Simulation summary

FeZr [Pm-3m], neutral Fe-on-Zr antisite defect (Fe_Zr), supercell size: 32 atoms by r2SCAN meta-GGA => N(E) within ~0.4 eV of EF 0.951 states/eV per atom, near-EF spin polarization -39.56 %, net spin magnetic moment per cell 16.75 μ_B, highest spin moment of any atom 2.919 μ_B
A15 Mo3Ge [Pm-3n], Nb dopant on a Ge site (Nb_Ge), doped with 25% niobium by DFT-LDA => N(E) within ~0.4 eV of EF 0.595 states/eV per atom
AuAg2 [I4/mmm] by r2SCAN meta-GGA => N(E) within ~0.4 eV of EF 0.268 states/eV per atom
FeNi2 [I41/amd] by r2SCAN meta-GGA => N(E) within ~0.4 eV of EF 0.690 states/eV per atom, near-EF spin polarization -59.13 %, highest spin moment of any atom 3.100 μ_B